Q: What does r²SCAN+D3(BJ)-ATM give for Th2NAsO (P3m1)?
A: The lowest Γ-point phonon frequency excluding acoustic modes (imaginary reported as negative) is 92.29 cm^-1, the average high-frequency dielectric constant is 8.652 and the long-wavelength index of refraction (isotropic average) is 2.942.